Relaxed structures from a DFT study of an In vacancy near the interface of Al2O3 on cation-terminated In0.5Ga0.5As(001)

They can include metastable forms and reference structures, such as a clean host or a free molecule. Learned potentials proposed many of the starting structures, and made any amorphous part.

A periodic cell (Al116As96Ga56H4In55O196, charge -1, net moment 2 μB), relaxed in HSE06:
523
Lattice="11.849 11.7451 0 -11.849 11.7451 0 0.4268 0.5867 31.418" pbc="T T T"
In -5.334 5.65 0.037
In -5.337 17.39 0.039
Ga -2.765 3.132 0.08
O -3.976 10.58 0.132
O 7.864 10.574 0.133
In 0.506 11.844 0.092
In -11.336 11.856 0.1
Ga -2.766 14.872 0.087
Ga 2.678 3.325 0.258
In -0.431 6.616 0.28
Ga 2.672 15.06 0.251
In -0.431 18.344 0.281
In -5.701 11.793 0.472
In 6.141 11.792 0.469
Ga 8.966 9.263 0.849
Ga -8.91 9.167 0.862
Ga 2.93 9.161 0.853
Ga -2.878 9.267 0.852
As 4.395 4.756 1.546
As 4.401 16.491 1.528
As -1.585 4.713 1.662
As -4.189 13.54 1.676
As 7.655 13.547 1.657
As -1.582 16.438 1.671
As -4.303 7.459 1.776
As 1.552 7.471 1.835
As 1.702 13.41 1.842
As -4.312 19.199 1.777
As 1.555 19.212 1.823
As 1.696 1.697 1.86
As -1.289 10.764 1.89
As 10.559 10.769 1.875
As -7.402 10.629 2.036
As 4.438 10.622 2.025
In 0.052 14.932 3.15
In -5.907 15.012 3.087
In 5.944 15.013 3.084
In 0.065 3.263 3.16
Ga 3.108 6.097 3.229
Ga 9.045 12.116 3.229
Ga 3.107 17.824 3.202
Ga -2.936 6.072 3.276
In -5.828 8.959 3.312
In 6.011 8.966 3.31
In 0.098 9.114 3.338
Ga -2.808 12.094 3.254
Ga -2.94 17.809 3.266
In 0.098 20.859 3.313
Ga -8.827 12.103 3.418
Ga 3.022 12.088 3.424
As 7.665 10.538 4.628
As 1.7 16.36 4.641
As -1.521 1.855 4.721
As -4.314 4.623 4.704
As 1.677 4.698 4.707
As -7.506 7.591 4.739
As -1.531 7.583 4.708
As -4.194 10.531 4.664
As 4.487 13.549 4.726
As -7.377 13.565 4.736
As -4.303 16.354 4.707
As -1.523 19.319 4.683
As 4.35 7.602 4.768
As -10.157 10.545 4.797
As 1.712 10.529 4.817
As -1.503 13.531 4.769
Ga 8.985 9.075 6.149
In -5.808 11.996 6.142
In 6.08 12.006 6.132
In 0.116 17.86 6.121
In 0.057 0.323 6.163
Ga 3.046 3.244 6.188
Ga -2.891 3.252 6.215
In -5.871 6.125 6.175
In 6.005 6.132 6.175
Ga -2.888 9.042 6.197
Ga -8.812 9.08 6.243
Ga -2.901 14.949 6.211
Ga 3.045 14.941 6.186
In 0.112 6.233 6.251
Ga 3.061 9.101 6.301
In 0.074 11.978 6.255
As 1.675 1.764 7.638
As -4.281 7.59 7.636
As 7.611 7.618 7.621
As -7.42 10.565 7.644
As 4.484 10.592 7.645
As 10.332 10.56 7.619
As -1.494 16.421 7.625
As -1.522 4.73 7.657
As 4.4 4.703 7.658
As -1.524 10.462 7.714
As -4.242 13.448 7.659
As 1.709 13.459 7.661
As 7.621 13.48 7.652
As 4.394 16.412 7.651
As 1.661 19.332 7.652
As 1.648 7.753 7.806
In 0.081 3.247 9.104
Ga 3.045 6.187 9.132
In -5.846 9.081 9.111
In 6.019 9.076 9.111
Ga -8.807 12.033 9.096
Ga -2.884 11.968 9.148
Ga 8.985 12.015 9.121
In 0.078 14.918 9.098
In 6.008 14.95 9.108
In -5.844 14.954 9.106
Ga -2.857 17.895 9.082
Ga 3.039 17.873 9.117
In 0.06 20.825 9.09
Ga -2.826 6.242 9.171
Ga 3.022 11.933 9.165
As 1.534 10.274 10.23
As -1.377 7.876 10.292
As -4.232 4.704 10.547
As -10.194 10.555 10.546
As 1.644 4.745 10.576
As 4.457 7.588 10.595
As -4.263 10.52 10.604
As 7.62 10.537 10.58
As -1.483 13.429 10.584
As -7.455 13.508 10.571
As 4.409 13.476 10.561
As 10.354 13.493 10.579
As -4.214 16.423 10.552
As 1.654 16.422 10.565
As -1.503 19.341 10.579
As 4.418 19.325 10.575
In 0.001 6.321 11.922
Ga -2.834 8.963 11.949
Ga 2.952 9.099 11.875
In 0.155 11.815 11.896
Ga -2.86 3.26 12.016
Ga 3.011 3.261 11.996
Ga 8.965 9.045 12.039
In -5.822 12.053 12.018
In 6.047 12.055 12.023
Ga -2.842 14.948 12.008
Ga 3.026 14.942 11.999
Ga 3.002 20.79 11.975
In 6.068 6.139 12.068
In 11.934 12.015 12.061
In 0.093 17.884 12.074
In 6.041 17.878 12.069
As 4.379 10.509 13.322
As -7.463 10.518 13.365
As -1.532 10.47 13.438
As 1.626 13.471 13.401
As 1.652 1.825 13.482
As -1.468 4.727 13.474
As 4.422 4.667 13.481
As 1.659 7.659 13.49
As 10.321 10.502 13.498
As -4.226 13.545 13.482
As 7.632 13.561 13.484
As -1.485 16.385 13.536
As 4.404 16.392 13.48
As 1.662 19.383 13.549
As -4.193 7.58 13.553
As -4.188 19.325 13.584
Ga 3.07 12.007 14.738
Ga -8.783 12.024 14.765
Ga 3.034 6.143 14.899
In -5.85 9.136 14.862
In 5.969 9.144 14.855
Ga -2.842 12.013 14.856
Ga 8.987 12.049 14.893
Ga 3.055 17.857 14.935
In 0.075 3.279 15.038
Ga -2.83 6.071 15.044
In -0.037 9.001 15.006
In -5.872 14.946 14.986
In 0.096 14.914 15.029
In 5.972 14.943 14.989
In -0.038 20.748 15.047
Ga -2.82 17.803 15.071
As -10.258 10.708 16.223
As 1.589 10.703 16.206
As -4.392 10.761 16.291
As 7.442 10.761 16.293
As -7.332 13.231 16.33
As 4.511 13.219 16.32
As 4.493 7.577 16.358
As 4.506 19.317 16.364
As 1.764 4.717 16.471
As -1.479 13.334 16.464
As 10.374 13.388 16.457
As -4.211 16.287 16.527
As 7.641 16.29 16.514
As 1.753 16.419 16.46
As -1.452 7.453 16.652
As -1.451 19.19 16.671
Ga 2.892 9.06 17.401
Ga 2.902 20.799 17.405
Ga -3.087 9.108 17.484
Ga 8.752 9.107 17.483
Ga -8.772 14.669 17.625
Ga 3.08 14.65 17.628
In -5.432 6.449 17.783
In 6.401 6.453 17.781
In 0.404 0.533 17.986
In 0.418 12.254 17.994
Ga -2.973 14.56 17.989
Ga 8.865 14.578 17.994
O 1.54 7.997 18.165
O 1.542 19.735 18.159
In 0.482 6.199 18.277
In -5.749 12.138 18.266
In 6.095 12.141 18.266
In 0.502 17.925 18.275
O -4.46 8.158 18.385
O 7.381 8.158 18.384
O 1.63 2.137 18.583
O 1.631 13.87 18.589
O -3.993 13.239 18.925
O 7.855 13.241 18.921
O -7.505 15.082 18.948
O 4.344 15.079 18.947
H -2.217 3.713 19.024
H -2.197 15.439 19.013
O -9.003 10.008 19.089
O 2.841 10.017 19.089
O -3.075 10.153 19.113
O 8.771 10.152 19.11
O 3.399 6.024 19.518
O 3.392 17.765 19.517
Al 1.385 8.983 19.594
O -7.48 12.447 19.6
O 4.369 12.449 19.599
Al 1.384 20.721 19.591
Al -4.604 9.294 19.748
Al 7.241 9.294 19.749
O -6.092 10.255 19.67
O 5.754 10.256 19.674
O 0.74 4.636 19.751
Al 4.602 4.839 19.792
O 0.743 16.376 19.755
Al 4.6 16.583 19.789
O -5.76 17.579 19.782
O 6.086 17.58 19.78
O -0.304 9.354 19.857
O -0.188 11.78 19.919
O 11.659 11.781 19.909
O -0.303 21.098 19.854
Al 1.181 2.973 20.068
Al -1.633 10.639 20.119
Al 10.216 10.637 20.114
Al -7.778 10.789 20.138
Al 4.069 10.791 20.139
Al 1.182 14.711 20.07
O -0.035 6.97 20.465
O -0.03 18.714 20.465
Al -7.442 13.996 20.573
Al 4.408 13.997 20.573
Al -3.805 13.226 20.744
Al 8.046 13.226 20.741
O -0.343 2.505 20.83
O -0.345 14.251 20.831
O -5.541 13.959 20.899
O 6.309 13.958 20.897
Al 3.13 6.814 20.998
O 2.303 8.324 20.954
Al 3.129 18.558 20.997
O 2.303 20.067 20.953
O 2.63 2.941 21.088
O -2.244 12.236 21.11
O 9.606 12.235 21.105
O 2.63 14.684 21.09
Al 0.488 5.524 21.234
O -4.622 8.208 21.189
O 7.227 8.209 21.188
Al 0.487 17.267 21.237
Al -5.619 6.711 21.348
Al 6.231 6.712 21.349
Al -0.804 8.348 21.339
Al -0.804 20.091 21.337
O -2.227 9.537 21.403
O -7.061 15.772 21.378
O 4.788 15.772 21.375
O -2.226 21.28 21.398
O -3.243 14.844 21.497
O 8.608 14.842 21.497
Al -0.389 12.582 21.605
Al 11.463 12.579 21.596
O -8.626 10.63 21.794
O 3.223 10.631 21.796
Al -1.515 3.285 21.947
O -4.465 11.941 21.924
O 7.387 11.942 21.923
Al -1.517 15.031 21.947
Al -5.103 15.437 21.907
Al 6.748 15.435 21.903
O 2.151 5.664 21.987
O 4.587 6.931 21.983
O 2.151 17.409 21.989
O 4.586 18.676 21.981
O -0.853 4.914 22.226
O 4.345 12.949 22.171
O -7.506 12.951 22.171
O -0.856 16.659 22.228
O 6.972 17.185 22.345
Al 3.101 4.089 22.433
O -10.57 12.676 22.379
O 1.279 12.675 22.382
Al 3.101 15.833 22.434
O -4.881 17.188 22.351
O -1.918 7.394 22.471
Al -3.321 8.551 22.486
O 0.377 9.044 22.53
Al 2.193 9.257 22.467
O -1.918 19.14 22.468
Al -3.319 20.298 22.485
O 0.376 20.79 22.527
Al 2.192 21.002 22.466
Al -5.826 12.844 22.607
Al 6.025 12.843 22.607
Al -2.827 11.493 22.795
Al 9.025 11.495 22.793
Al -8.943 12.121 22.81
Al 2.907 12.122 22.811
O -0.941 11.436 23.001
O 10.911 11.437 22.994
O -0.807 2.346 23.273
O -0.808 14.084 23.268
O -5.282 14.443 23.354
O 6.571 14.442 23.351
Al -1.527 6.031 23.485
Al -1.534 17.778 23.486
O 1.643 3.749 23.609
O 2.921 8.106 23.628
O 1.64 15.495 23.608
O 2.918 19.851 23.628
O 4.19 4.764 23.693
O -3.263 9.961 23.654
O 8.59 9.964 23.652
O 4.188 16.51 23.692
Al 1.058 2.067 23.78
Al 3.844 6.568 23.796
O -4.215 7.688 23.829
O 7.637 7.693 23.829
Al -0.006 10.225 23.808
Al 1.061 13.812 23.782
Al 3.836 18.312 23.794
Al -0.007 21.971 23.805
Al -4.516 5.982 24.028
O -2.96 12.897 23.954
O 8.894 12.896 23.953
Al -4.533 17.736 24.036
O 1.825 10.33 24.063
O 1.823 22.075 24.062
O -2.855 5.176 24.241
O -2.863 16.929 24.245
O -0.063 6.361 24.443
O -5.634 12.211 24.378
O 6.218 12.212 24.378
O -9.02 13.03 24.356
O 2.83 13.036 24.355
O -0.067 18.107 24.443
Al -4.465 13.518 24.585
Al 7.388 13.518 24.581
Al 1.219 5.11 24.725
O 5.307 6.82 24.738
Al 1.213 16.855 24.724
O 5.293 18.561 24.744
Al -1.508 13.441 24.918
Al 10.341 13.444 24.922
Al -3.643 8.946 25.087
Al 8.21 8.95 25.086
Al 2.433 8.978 25.088
Al 2.429 20.723 25.088
O 0.272 1.46 25.235
O 2.662 5.945 25.247
O -0.791 9.566 25.234
O 0.271 13.207 25.234
Al -6.785 16.421 25.243
Al 5.065 16.441 25.244
O -5.023 16.543 25.241
O 6.83 16.549 25.24
O 2.656 17.689 25.245
O -0.792 21.314 25.233
O -5.464 9.557 25.395
O 6.388 9.56 25.399
O -2.344 7.575 25.55
O -2.343 19.323 25.552
Al -3.285 4.153 25.725
Al -0.417 7.775 25.702
Al -3.288 15.898 25.722
Al -0.419 19.521 25.702
O -1.58 3.373 25.813
O -1.583 15.117 25.806
Al -6.426 8.17 25.891
Al 5.429 8.171 25.892
Al -5.729 11.242 25.864
Al 6.123 11.245 25.865
Al -8.123 13.224 25.879
Al 3.728 13.234 25.878
O -3.977 14.269 26.04
O 7.875 14.27 26.036
O -7.205 14.795 25.967
O 4.642 14.808 25.966
O 1.276 8.318 26.207
O 3.757 8.766 26.209
O 1.273 20.066 26.21
O 3.753 20.511 26.212
O 1.064 4.316 26.311
O -2.067 12.26 26.296
O 9.783 12.263 26.301
O 1.059 16.062 26.31
O -7.23 11.834 26.543
O 4.622 11.844 26.543
O -3.225 9.712 26.678
O 8.628 9.714 26.679
Al -1.531 10.517 26.691
Al 10.319 10.519 26.691
Al 0.775 1.057 26.835
Al 0.775 12.804 26.836
O 4.551 5.377 26.904
O 4.546 17.132 26.908
Al 2.645 5.118 27.015
Al 2.641 16.865 27.012
Al -0.39 3.672 27.105
O -0.686 6.58 27.057
Al -2.449 6.67 27.056
O -5.262 7.492 27.089
O 6.594 7.486 27.086
O 0.281 11.188 27.061
O -9.422 13.242 27.121
O 2.427 13.246 27.119
Al -0.396 15.418 27.102
O -0.688 18.326 27.057
Al -2.451 18.414 27.056
O 0.281 22.932 27.063
O -4.862 12.065 27.221
O 6.989 12.066 27.224
O -3.126 5.075 27.257
O -3.122 16.816 27.257
Al -3.36 13.058 27.384
Al 8.489 13.064 27.389
Al 2.633 8.105 27.589
Al 2.631 19.852 27.593
Al -6.979 15.428 27.735
Al 4.866 15.437 27.734
O -0.258 2.072 27.882
O -0.263 13.818 27.878
O 1.947 6.466 27.979
Al -4.194 8.862 28.023
Al 7.66 8.861 28.023
O 1.945 18.212 27.978
Al 5.615 6.351 28.129
Al 5.608 18.105 28.135
O 3.121 3.823 28.207
O -0.996 9.467 28.205
O 3.117 15.573 28.205
O -0.994 21.211 28.207
Al 0.288 6.219 28.45
O 4.192 7.576 28.404
O -5.764 9.726 28.443
O 6.091 9.713 28.444
Al -6.401 12.135 28.358
Al 5.447 12.148 28.357
Al 0.287 17.962 28.448
O 4.187 19.329 28.414
O -2.964 7.488 28.463
O -6.915 13.86 28.474
O 4.932 13.869 28.473
O -3.116 14.448 28.523
O 8.709 14.455 28.521
O -5.585 16.388 28.481
O 6.256 16.399 28.487
O -2.964 19.232 28.465
Al 0.406 10.412 28.605
Al 0.408 22.154 28.606
O -0.065 4.506 28.693
O 2.001 9.538 28.677
Al -3.849 15.999 28.727
Al 7.992 16.008 28.727
O -0.07 16.25 28.692
O 2 21.282 28.687
Al -8.744 13.711 28.756
Al 3.103 13.717 28.755
O -2.577 12.102 28.857
O 9.277 12.111 28.866
O -8.106 11.916 29.14
O 3.744 11.919 29.139
Al -1.192 13.112 29.251
Al 10.674 13.102 29.258
Al -6.628 8.584 29.429
Al 5.222 8.574 29.426
Al -1.836 8.494 29.451
O -3.376 9.539 29.49
O 8.48 9.543 29.488
Al -1.834 20.236 29.453
O -0.379 7.205 29.68
O -0.037 11.751 29.731
O -0.379 18.945 29.682
O -0.024 23.492 29.736
O -5.652 7.132 29.761
O 6.193 7.119 29.76
Al -8.79 10.49 29.765
Al 3.062 10.488 29.755
Al -3.754 11.187 29.787
Al 8.095 11.189 29.786
O -5.312 12.048 29.844
O 6.535 12.047 29.84
O 1.742 2.132 29.922
O 1.737 13.877 29.915
Al 0.662 3.539 30.028
Al 0.656 15.281 30.026
O -3.534 4.775 30.448
O -3.538 16.508 30.452
O -0.941 2.675 30.556
O -7.64 9.396 30.587
O 4.206 9.389 30.579
O -0.947 14.42 30.557
H -7.702 15.005 30.706
H 4.138 14.993 30.697
O 1.506 4.647 31.078
O 1.501 16.388 31.078
O -1.405 8.797 31.18
O 2.175 10.782 31.241
O -1.411 20.528 31.187
O -9.665 10.795 31.256
